Within AMSET without the carriers' screening of phonons (r2SCAN's bands fitted to HSE06's, with spin-orbit coupling), AlZnSbTe (R3m, no. 160) is found to have an AMSET-predicted Seebeck coefficient α at 600 K for 10¹⁹ cm⁻³ electron doping of -425 μV K⁻¹ and an intrinsic electron–polar-phonon scattering rate at 600 K of 45.5 per ps.
Within AMSET without the carriers' screening of phonons (r2SCAN's bands fitted to HSE06's, with spin-orbit coupling), BeCdSe$_{2}$ (I-42d, no. 122) (temperature: 600, bands: hse06, carriers: electrons, doping: 19) is found to have an AMSET-predicted Seebeck coefficient α at 600 K for 10¹⁹ cm⁻³ electron doping of -186 μV K⁻¹, a maximum n-type power factor at 600 K (AMSET) of 3.7 μW/(cm K²), an n-type PF_max at 600 K (AMSET, best axis) of 3.9 μW/(cm K²), an AMSET n-type PF_best/PF_worst at 600 K and the optimal doping for the best axis of 1.3 and a zT_max (n-type, 600 K, assumed κ$_{lat}$) of 0.19.
Within AMSET without the carriers' screening of phonons (r2SCAN's bands fitted to HSE06's, without spin-orbit coupling), RuBiTe (P2$_{1}$/c, no. 14) (temperature: 600, bands: hse06, carriers: electrons, doping: 19) is found to have an AMSET-predicted Seebeck coefficient α at 600 K for 10¹⁹ cm⁻³ electron doping of -453 μV K⁻¹, a maximum n-type power factor at 600 K (AMSET) of 64.0 μW/(cm K²), an n-type PF_max at 600 K (AMSET, best axis) of 80.4 μW/(cm K²), an AMSET n-type PF_best/PF_worst at 600 K and the optimal doping for the best axis of 1.3 and a zT_max (n-type, 600 K, assumed κ$_{lat}$) of 1.65.
Within AMSET without the carriers' screening of phonons (r2SCAN's bands fitted to HSE06's, with spin-orbit coupling), AlGaSb$_{2}$ (P-4m2, no. 115) is found to have an AMSET-predicted Seebeck coefficient α at 600 K for 10¹⁹ cm⁻³ electron doping of -223 μV K⁻¹, an intrinsic electron–polar-phonon scattering rate at 600 K of 10.7 per ps, a Fröhlich scattering fraction for electrons in the impurity-free crystal at 600 K of 78 % and a σ (AMSET, n$_{e}$ = 10¹⁹ cm⁻³, T = 600 K) of 643 S/cm.
Within AMSET without the carriers' screening of phonons (r2SCAN's bands fitted to HSE06's, with spin-orbit coupling), AgZnGaS3 (I-42d) (temperature: 600, bands: hse06, carriers: electrons, doping: 19) is found to have an AMSET-predicted Seebeck coefficient α at 600 K for 10¹⁹ cm⁻³ electron doping of -191 μV K⁻¹, a maximum n-type power factor at 600 K (AMSET) of 4.2 μW/(cm K²), an n-type PF_max at 600 K (AMSET, best axis) of 4.3 μW/(cm K²), an AMSET n-type PF_best/PF_worst at 600 K and the optimal doping for the best axis of 1.1 and a zT_max (n-type, 600 K, assumed κ$_{lat}$) of 0.21.
Within AMSET, without screening, in r2SCAN with spin-orbit coupling, CdCuAgSiTe$_{4}$ (I-4, no. 82) (temperature: 600, carriers: electrons, doping: 19) is found to have an AMSET-predicted Seebeck coefficient α at 600 K for 10¹⁹ cm⁻³ electron doping of -193 μV K⁻¹.
HgAg$_{2}$GeTe$_{3}$S (Cm, no. 8) was studied in AMSET without the carriers' screening of phonons (r2SCAN's bands fitted to HSE06's, with spin-orbit coupling), where its AMSET-predicted Seebeck coefficient α at 600 K for 10¹⁹ cm⁻³ electron doping equals -175 μV K⁻¹ and its intrinsic electron–polar-phonon scattering rate at 600 K equals 47.4 per ps.
Within AMSET without the carriers' screening of phonons (r2SCAN's bands fitted to HSE06's, with spin-orbit coupling), InScS$_{3}$ (I4$_{1}$/amd, no. 141) (temperature: 600, bands: hse06, carriers: electrons, doping: 19) is found to have an AMSET-predicted Seebeck coefficient α at 600 K for 10¹⁹ cm⁻³ electron doping of -337 μV K⁻¹, a maximum n-type power factor at 600 K (AMSET) of 3.5 μW/(cm K²), an n-type PF_max at 600 K (AMSET, best axis) of 5.2 μW/(cm K²), an AMSET n-type PF_best/PF_worst at 600 K and the optimal doping for the best axis of 25.2 and a zT_max (n-type, 600 K, assumed κ$_{lat}$) of 0.18.
Within AMSET without the carriers' screening of phonons (r2SCAN's bands fitted to HSE06's, with spin-orbit coupling), Zn$_{5}$Te$_{4}$S (I-4, no. 82) (temperature: 600, bands: hse06, carriers: electrons, doping: 19) is found to have an AMSET-predicted Seebeck coefficient α at 600 K for 10¹⁹ cm⁻³ electron doping of -152 μV K⁻¹.
Within AMSET without the carriers' screening of phonons (r2SCAN's bands fitted to HSE06's, with spin-orbit coupling), ZnMg$_{3}$Te$_{4}$ (I-42m, no. 121) (temperature: 600, bands: hse06, carriers: electrons, doping: 19) is found to have an AMSET-predicted Seebeck coefficient α at 600 K for 10¹⁹ cm⁻³ electron doping of -179 μV K⁻¹, a maximum n-type power factor at 600 K (AMSET) of 3.8 μW/(cm K²), an n-type PF_max at 600 K (AMSET, best axis) of 4.1 μW/(cm K²), an AMSET n-type PF_best/PF_worst at 600 K and the optimal doping for the best axis of 1.2 and a zT_max (n-type, 600 K, assumed κ$_{lat}$) of 0.20.
Within AMSET, without screening, in r2SCAN with spin-orbit coupling, sulvanite NbCu$_{3}$Te$_{4}$ (temperature: 600, carriers: electrons, doping: 19) is found to have an AMSET-predicted Seebeck coefficient α at 600 K for 10¹⁹ cm⁻³ electron doping of -504 μV K⁻¹.
GaCdSbTe (R3m, no. 160) was studied in AMSET without the carriers' screening of phonons (r2SCAN's bands fitted to HSE06's, with spin-orbit coupling), where its AMSET-predicted Seebeck coefficient α at 600 K for 10¹⁹ cm⁻³ electron doping equals -84 μV K⁻¹, its intrinsic electron–polar-phonon scattering rate at 600 K equals 13.4 per ps, its Fröhlich scattering fraction for electrons in the impurity-free crystal at 600 K equals 90 % and its σ (AMSET, n$_{e}$ = 10¹⁹ cm⁻³, T = 600 K) equals 996 S/cm.
Within AMSET without the carriers' screening of phonons (r2SCAN's bands fitted to HSE06's, with spin-orbit coupling), CdMgSeS (Pna2$_{1}$, no. 33) (temperature: 600, bands: hse06, carriers: electrons, doping: 19) is found to have an AMSET-predicted Seebeck coefficient α at 600 K for 10¹⁹ cm⁻³ electron doping of -197 μV K⁻¹, a maximum n-type power factor at 600 K (AMSET) of 2.9 μW/(cm K²), an n-type PF_max at 600 K (AMSET, best axis) of 3.0 μW/(cm K²), an AMSET n-type PF_best/PF_worst at 600 K and the optimal doping for the best axis of 1.1 and a zT_max (n-type, 600 K, assumed κ$_{lat}$) of 0.15.
Within AMSET without the carriers' screening of phonons (r2SCAN's bands fitted to HSE06's, with spin-orbit coupling), chalcopyrite silver aluminum telluride is found to have an AMSET-predicted Seebeck coefficient α at 600 K for 10¹⁹ cm⁻³ electron doping of -170 μV K⁻¹, an intrinsic electron–polar-phonon scattering rate at 600 K of 34.4 per ps, a Fröhlich scattering fraction for electrons in the impurity-free crystal at 600 K of 91 % and a σ (AMSET, n$_{e}$ = 10¹⁹ cm⁻³, T = 600 K) of 237 S/cm.
ZnCu$_{2}$GeTeS$_{3}$ (P1, no. 1) (temperature: 600, bands: hse06, carriers: electrons, doping: 19) was studied in AMSET without the carriers' screening of phonons (r2SCAN's bands fitted to HSE06's, with spin-orbit coupling), where its AMSET-predicted Seebeck coefficient α at 600 K for 10¹⁹ cm⁻³ electron doping equals -254 μV K⁻¹, its maximum n-type power factor at 600 K (AMSET) equals 12.9 μW/(cm K²), its n-type PF_max at 600 K (AMSET, best axis) equals 14.9 μW/(cm K²), its AMSET n-type PF_best/PF_worst at 600 K and the optimal doping for the best axis equals 1.3 and its zT_max (n-type, 600 K, assumed κ$_{lat}$) equals 0.54.
Ru$_{2}$SeS$_{3}$ (R-3, no. 148) (temperature: 600, bands: hse06, carriers: electrons, doping: 19) was studied in AMSET without the carriers' screening of phonons (r2SCAN's bands fitted to HSE06's, with spin-orbit coupling), where its AMSET-predicted Seebeck coefficient α at 600 K for 10¹⁹ cm⁻³ electron doping equals -265 μV K⁻¹, its maximum n-type power factor at 600 K (AMSET) equals 20.5 μW/(cm K²), its n-type PF_max at 600 K (AMSET, best axis) equals 21.3 μW/(cm K²), its AMSET n-type PF_best/PF_worst at 600 K and the optimal doping for the best axis equals 1.1 and its zT_max (n-type, 600 K, assumed κ$_{lat}$) equals 0.73.
Within AMSET without the carriers' screening of phonons (r2SCAN's bands fitted to HSE06's, with spin-orbit coupling), InAsSe (Pnma, no. 62) is found to have an AMSET-predicted Seebeck coefficient α at 600 K for 10¹⁹ cm⁻³ electron doping of -271 μV K⁻¹ and an intrinsic electron–polar-phonon scattering rate at 600 K of 55.4 per ps.
Within AMSET without the carriers' screening of phonons (r2SCAN's bands fitted to HSE06's, with spin-orbit coupling), InCdSbTe (R3m, no. 160) is found to have an AMSET-predicted Seebeck coefficient α at 600 K for 10¹⁹ cm⁻³ electron doping of -82 μV K⁻¹, an intrinsic electron–polar-phonon scattering rate at 600 K of 19.0 per ps and a Fröhlich scattering fraction for electrons in the impurity-free crystal at 600 K of 93 %.
Within AMSET without the carriers' screening of phonons (r2SCAN's bands fitted to HSE06's, with spin-orbit coupling), Zn$_{4}$MgS$_{5}$ (I-4, no. 82) (temperature: 600, bands: hse06, carriers: electrons, doping: 19) is found to have an AMSET-predicted Seebeck coefficient α at 600 K for 10¹⁹ cm⁻³ electron doping of -197 μV K⁻¹, a maximum n-type power factor at 600 K (AMSET) of 3.5 μW/(cm K²), an n-type PF_max at 600 K (AMSET, best axis) of 3.5 μW/(cm K²), an AMSET n-type PF_best/PF_worst at 600 K and the optimal doping for the best axis of 1.0 and a zT_max (n-type, 600 K, assumed κ$_{lat}$) of 0.18.
Within AMSET without the carriers' screening of phonons (r2SCAN's bands fitted to HSE06's, with spin-orbit coupling), MgHgTe2 (I-42d) (temperature: 600, bands: hse06, carriers: electrons, doping: 19) is found to have an AMSET-predicted Seebeck coefficient α at 600 K for 10¹⁹ cm⁻³ electron doping of -149 μV K⁻¹, a maximum n-type power factor at 600 K (AMSET) of 3.0 μW/(cm K²), an n-type PF_max at 600 K (AMSET, best axis) of 3.1 μW/(cm K²), an AMSET n-type PF_best/PF_worst at 600 K and the optimal doping for the best axis of 1.1 and a zT_max (n-type, 600 K, assumed κ$_{lat}$) of 0.16.
Within AMSET without the carriers' screening of phonons (r2SCAN's bands fitted to HSE06's, with spin-orbit coupling), ZnBeSi$_{2}$P$_{4}$ (I-42m, no. 121) (temperature: 600, bands: hse06, carriers: electrons, doping: 19) is found to have an AMSET-predicted Seebeck coefficient α at 600 K for 10¹⁹ cm⁻³ electron doping of -356 μV K⁻¹, a maximum n-type power factor at 600 K (AMSET) of 40.5 μW/(cm K²), an n-type PF_max at 600 K (AMSET, best axis) of 46.7 μW/(cm K²), an AMSET n-type PF_best/PF_worst at 600 K and the optimal doping for the best axis of 1.7 and a zT_max (n-type, 600 K, assumed κ$_{lat}$) of 0.91.
Within AMSET without the carriers' screening of phonons (r2SCAN's bands fitted to HSE06's, with spin-orbit coupling), Cd5TeS4 (I-4) (temperature: 600, bands: hse06, carriers: electrons, doping: 19) is found to have an AMSET-predicted Seebeck coefficient α at 600 K for 10¹⁹ cm⁻³ electron doping of -165 μV K⁻¹, a maximum n-type power factor at 600 K (AMSET) of 3.6 μW/(cm K²), an n-type PF_max at 600 K (AMSET, best axis) of 3.6 μW/(cm K²), an AMSET n-type PF_best/PF_worst at 600 K and the optimal doping for the best axis of 1.0 and a zT_max (n-type, 600 K, assumed κ$_{lat}$) of 0.18.
Bi$_{2}$SeS$_{2}$ (Pnma, no. 62) (temperature: 600, bands: hse06, carriers: electrons, doping: 19) was studied in AMSET without the carriers' screening of phonons (r2SCAN's bands fitted to HSE06's, with spin-orbit coupling), where its AMSET-predicted Seebeck coefficient α at 600 K for 10¹⁹ cm⁻³ electron doping equals -309 μV K⁻¹, its maximum n-type power factor at 600 K (AMSET) equals 3.9 μW/(cm K²), its n-type PF_max at 600 K (AMSET, best axis) equals 4.7 μW/(cm K²), its AMSET n-type PF_best/PF_worst at 600 K and the optimal doping for the best axis equals 1.7 and its zT_max (n-type, 600 K, assumed κ$_{lat}$) equals 0.21.
Within AMSET without the carriers' screening of phonons (r2SCAN's bands fitted to HSE06's, with spin-orbit coupling), sulvanite-type copper tantalum selenide is found to have an AMSET-predicted Seebeck coefficient α at 600 K for 10¹⁹ cm⁻³ electron doping of -527 μV K⁻¹, an intrinsic electron–polar-phonon scattering rate at 600 K of 21.3 per ps and a Fröhlich scattering fraction for electrons in the impurity-free crystal at 600 K of 67 %.
Sn$_{2}$SeS (Pmc2$_{1}$, no. 26) (temperature: 600, bands: hse06, carriers: electrons, doping: 19) was studied in AMSET without the carriers' screening of phonons (r2SCAN's bands fitted to HSE06's, with spin-orbit coupling), where its AMSET-predicted Seebeck coefficient α at 600 K for 10¹⁹ cm⁻³ electron doping equals -272 μV K⁻¹, its maximum n-type power factor at 600 K (AMSET) equals 16.6 μW/(cm K²), its n-type PF_max at 600 K (AMSET, best axis) equals 45.6 μW/(cm K²), its AMSET n-type PF_best/PF_worst at 600 K and the optimal doping for the best axis equals 4.7 and its zT_max (n-type, 600 K, assumed κ$_{lat}$) equals 0.49.
Within AMSET without the carriers' screening of phonons (r2SCAN's bands fitted to HSE06's, with spin-orbit coupling), BeTe (beryllium telluride) (F-43m, no. 216) (temperature: 600, bands: hse06, carriers: electrons, doping: 19) is found to have an AMSET-predicted Seebeck coefficient α at 600 K for 10¹⁹ cm⁻³ electron doping of -381 μV K⁻¹, a maximum n-type power factor at 600 K (AMSET) of 30.6 μW/(cm K²), an n-type PF_max at 600 K (AMSET, best axis) of 30.6 μW/(cm K²), an AMSET n-type PF_best/PF_worst at 600 K and the optimal doping for the best axis of 1.0 and a zT_max (n-type, 600 K, assumed κ$_{lat}$) of 1.05.
Within AMSET without the carriers' screening of phonons (r2SCAN's bands fitted to HSE06's, with spin-orbit coupling), GaZn$_{2}$O$_{2}$N (Cmc2$_{1}$, no. 36) (temperature: 600, bands: hse06, carriers: electrons, doping: 19) is found to have an AMSET-predicted Seebeck coefficient α at 600 K for 10¹⁹ cm⁻³ electron doping of -185 μV K⁻¹, a maximum n-type power factor at 600 K (AMSET) of 2.9 μW/(cm K²), an n-type PF_max at 600 K (AMSET, best axis) of 3.0 μW/(cm K²), an AMSET n-type PF_best/PF_worst at 600 K and the optimal doping for the best axis of 1.1 and a zT_max (n-type, 600 K, assumed κ$_{lat}$) of 0.15.
GaZnPS (R3m, no. 160) (temperature: 600, bands: hse06, carriers: electrons, doping: 19) was studied in AMSET without the carriers' screening of phonons (r2SCAN's bands fitted to HSE06's, with spin-orbit coupling), where its AMSET-predicted Seebeck coefficient α at 600 K for 10¹⁹ cm⁻³ electron doping equals -367 μV K⁻¹, its maximum n-type power factor at 600 K (AMSET) equals 26.4 μW/(cm K²), its n-type PF_max at 600 K (AMSET, best axis) equals 27.9 μW/(cm K²), its AMSET n-type PF_best/PF_worst at 600 K and the optimal doping for the best axis equals 1.1 and its zT_max (n-type, 600 K, assumed κ$_{lat}$) equals 0.78.
SnBe$_{2}$SiP$_{4}$ (I-4, no. 82) was studied in AMSET without the carriers' screening of phonons (r2SCAN's bands fitted to HSE06's, with spin-orbit coupling), where its AMSET-predicted Seebeck coefficient α at 600 K for 10¹⁹ cm⁻³ electron doping equals -309 μV K⁻¹, its intrinsic electron–polar-phonon scattering rate at 600 K equals 30.9 per ps, its Fröhlich scattering fraction for electrons in the impurity-free crystal at 600 K equals 91 % and its σ (AMSET, n$_{e}$ = 10¹⁹ cm⁻³, T = 600 K) equals 105 S/cm.
Within AMSET without the carriers' screening of phonons (r2SCAN's bands fitted to HSE06's, with spin-orbit coupling), Sn$_{2}$Li$_{2}$Se$_{3}$ (R-3m, no. 166) (temperature: 600, bands: hse06, carriers: electrons, doping: 19) is found to have an AMSET-predicted Seebeck coefficient α at 600 K for 10¹⁹ cm⁻³ electron doping of -214 μV K⁻¹, a maximum n-type power factor at 600 K (AMSET) of 7.7 μW/(cm K²), an n-type PF_max at 600 K (AMSET, best axis) of 6.3 μW/(cm K²), an AMSET n-type PF_best/PF_worst at 600 K and the optimal doping for the best axis of 3.9 and a zT_max (n-type, 600 K, assumed κ$_{lat}$) of 0.21.
stannite Cu2ZnSiTe4 (I-42m) was studied in AMSET without the carriers' screening of phonons (r2SCAN's bands fitted to HSE06's, with spin-orbit coupling), where its AMSET-predicted Seebeck coefficient α at 600 K for 10¹⁹ cm⁻³ electron doping equals -288 μV K⁻¹ and its intrinsic electron–polar-phonon scattering rate at 600 K equals 25.9 per ps.
AgZn2InS4 (I-4) (temperature: 600, bands: hse06, carriers: electrons, doping: 19) was studied in AMSET without the carriers' screening of phonons (r2SCAN's bands fitted to HSE06's, with spin-orbit coupling), where its AMSET-predicted Seebeck coefficient α at 600 K for 10¹⁹ cm⁻³ electron doping equals -185 μV K⁻¹, its maximum n-type power factor at 600 K (AMSET) equals 3.9 μW/(cm K²), its n-type PF_max at 600 K (AMSET, best axis) equals 4.0 μW/(cm K²), its AMSET n-type PF_best/PF_worst at 600 K and the optimal doping for the best axis equals 1.1 and its zT_max (n-type, 600 K, assumed κ$_{lat}$) equals 0.20.